At the PET-MAD-S 1.6+D3(BJ) (machine-learned potential) level, KLiAu2S2 in Amm2 (-0.8% biaxial strain in the (001) plane) shows a strain energy of 0.382 meV/atom and an average in-plane stress (σ_xx + σ_yy)/2 (tensile > 0) of -0.334 GPa.

According to LAK, Cl6GeK2Sn in #6 (+1.5% biaxial strain in the (100) plane) has a strain energy of 0.694 meV/atom and an average in-plane stress (σ_xx + σ_yy)/2 (tensile > 0) of 0.299 GPa.

At the PET-OMAD-S (machine-learned potential) level, Hf3O8Zr in #111 (-2.25% biaxial strain in the (001) plane, other dimensions held) shows a strain energy of 21.47 meV/atom and an average in-plane stress (σ_xx + σ_yy)/2 (tensile > 0) of -14.92 GPa.

At the r2SCAN+D4 level, AlAsInSb in #156 (+1.5% biaxial strain in the (10-10) plane) shows a strain energy of 4.608 meV/atom and an average in-plane stress (σ_xx + σ_yy)/2 (tensile > 0) of 1.694 GPa.

According to rigid-ion Morse (force field), MgCoO2 in Cm (+1% biaxial strain in the (100) plane) has a strain energy of 0.895 meV/atom and an average in-plane stress (σ_xx + σ_yy)/2 (tensile > 0) of 1.206 GPa.

According to PET-OMAD-S (machine-learned potential), AsBiK4Zn in #160 (+1% biaxial strain in the (10-10) plane, other dimensions held) has a strain energy of 0.796 meV/atom and an average in-plane stress (σ_xx + σ_yy)/2 (tensile > 0) of 0.314 GPa.

According to MACE-MPA-0+D3(BJ) (machine-learned potential), As2S3 in P-1 (-0.75% uniaxial strain along [100]) (remark: doubtful: a label or description may not fit the structure that was computed) has a strain energy of 0.116 meV/atom and a σ (uniaxial, tension positive) of -0.244 GPa.

According to EAM (force field), Al10MoW in #149 (-0.5% uniaxial strain along [1-100]) has a strain energy of 0.093 meV/atom and a σ (uniaxial, tension positive) of -0.377 GPa.

According to rigid-ion Morse (force field), BaSrTi2O6 in Amm2 (+1.5% uniaxial strain along [001], other dimensions held) (remark: doubtful) has a strain energy of 1.966 meV/atom and a σ (uniaxial, tension positive) of 3.288 GPa.

According to PET-OMAD-S (machine-learned potential), C3Ti2V in #71 (+0.5% biaxial strain in the (100) plane) has a strain energy of 0.693 meV/atom and an average in-plane stress (σ_xx + σ_yy)/2 (tensile > 0) of 2.405 GPa.

According to PBE+D3, gallium arsenide (+3% shear strain between [110] and [001]) has a strain energy of 3.471 meV/atom and a shear stress of 1.557 GPa.

At the SevenNet-l3i5 (machine-learned potential) level, Na3Nb2O9Ta in #164 (+3% biaxial strain in the (0001) plane) shows a strain energy of 19.04 meV/atom and an average in-plane stress (σ_xx + σ_yy)/2 (tensile > 0) of 7.921 GPa.

At the GFN1-xTB (tight binding) level, Si3Sn in #160 (+3% uniaxial strain along [0001]) shows a strain energy of 7.681 meV/atom and a σ (uniaxial, tension positive) of 3.326 GPa.

According to DFT-PBEsol, C8Hf4W3Zr in #8 (+2.4% biaxial strain in the (001) plane, other dimensions held) (remark: doubtful) has a strain energy of 27.89 meV/atom.

At the SevenNet-0 (machine-learned potential) level, Fe8MoW3 in #156 (-1% biaxial strain in the (10-10) plane) shows a strain energy of 3.070 meV/atom and an average in-plane stress (σ_xx + σ_yy)/2 (tensile > 0) of -4.139 GPa.

According to DFT-r2SCAN, ReO3-type aluminum fluoride (-1% biaxial strain in the (001) plane) has a strain energy of 3.236 meV/atom and an average in-plane stress (σ_xx + σ_yy)/2 (tensile > 0) of -3.868 GPa.

According to MACE-MPA-0 (machine-learned potential), CdMnO2 in R-3m (+0.75% biaxial strain in the (0001) plane) (remark: not the ground state) has a strain energy of 1.152 meV/atom and an average in-plane stress (σ_xx + σ_yy)/2 (tensile > 0) of 1.917 GPa.

At the DFT-PBEsol level, ScInN2 in R-3m (-1% biaxial strain in the (10-10) plane) shows a strain energy of 3.018 meV/atom and an average in-plane stress (σ_xx + σ_yy)/2 (tensile > 0) of -4.145 GPa.

According to DFT-PBE, Ge3Si3N8 in R3 (-2.4% biaxial strain in the (0001) plane) (remark: doubtful) has a strain energy of 20.47 meV/atom.

At the DFT-PBE level, Pb4S3Se in #166 (+1.5% shear strain between [1-100] and [0001]) shows a strain energy of 0.808 meV/atom and a shear stress of 0.620 GPa.

According to PET-MAD-S 1.6 (machine-learned potential), CsH2PO4 in P21/m (-1.5% biaxial strain in the (001) plane) has a strain energy of 1.346 meV/atom and an average in-plane stress (σ_xx + σ_yy)/2 (tensile > 0) of -1.027 GPa.

According to GFN1-xTB (tight binding), C4CrTi4V in #12 (-2.4% biaxial strain in the (001) plane) has a strain energy of 12.46 meV/atom and an average in-plane stress (σ_xx + σ_yy)/2 (tensile > 0) of -8.801 GPa.

At the CHGNet 0.3.0 (machine-learned potential) level, SrCaCu2O4 in I4/mmm (+1% biaxial strain in the (001) plane, other dimensions held) shows a strain energy of 2.852 meV/atom and an average in-plane stress (σ_xx + σ_yy)/2 (tensile > 0) of 3.521 GPa.

At the SevenNet-0 (machine-learned potential) level, Ge2Si9C in P3m1 (+1.6% biaxial strain in the (0001) plane) shows a strain energy of 4.225 meV/atom and an average in-plane stress (σ_xx + σ_yy)/2 (tensile > 0) of 2.170 GPa.

At the DFT-PBEsol level, cubic barium zirconate (-0.8% uniaxial strain along [110]) shows a strain energy of 0.747 meV/atom and a σ (uniaxial, tension positive) of -1.901 GPa.

At the GFN1-xTB (tight binding) level, GeSi3 in #31 (+1.5% biaxial strain in the (001) plane) shows a strain energy of 3.844 meV/atom and an average in-plane stress (σ_xx + σ_yy)/2 (tensile > 0) of 1.780 GPa.

At the MACE-MPA-0+D3(BJ) (machine-learned potential) level, 3R-tungsten disulfide (+2% uniaxial strain along [0001], other dimensions held) shows a strain energy of 0.948 meV/atom and a σ (uniaxial, tension positive) of 0.841 GPa.

According to SevenNet-l3i5 (machine-learned potential), Co2NiPtSi4 in #6 (+2.4% uniaxial strain along [010]) has a strain energy of 1.013 meV/atom and a σ (uniaxial, tension positive) of 1.039 GPa.

At the PET-OMat-S (machine-learned potential) level, CrMoN2 in Pmm2 (+2% biaxial strain in the (001) plane) shows a strain energy of 15.23 meV/atom and an average in-plane stress (σ_xx + σ_yy)/2 (tensile > 0) of 12.77 GPa.

At the MACE-MPA-0 (machine-learned potential) level, a sheet of C (+2% biaxial strain in its plane) shows a strain energy of 21.20 meV/atom and an average in-plane stress σ_2D (+ tensile, − compressive) of 6.376 N/m.

According to DFT-PBE, zinc metagermanate in #15 (+3.6% uniaxial strain along [001], other dimensions held) has a strain energy of 6.690 meV/atom and a σ (uniaxial, tension positive) of 5.002 GPa.

At the PET-MAD-S 1.6 (machine-learned potential) level, O5WZr in #6 (+1% biaxial strain in the (001) plane) shows a strain energy of 2.250 meV/atom and an average in-plane stress (σ_xx + σ_yy)/2 (tensile > 0) of 2.619 GPa.